DFT results

- Pt9 Ti1 Zr2 (P-3m1): OFR2 (remark: doubtful: it includes the strain energy of another functional's geometry) energy of mixing from TiPt3 and ZrPt3 in the Pm-3m structure 8.039 meV/atom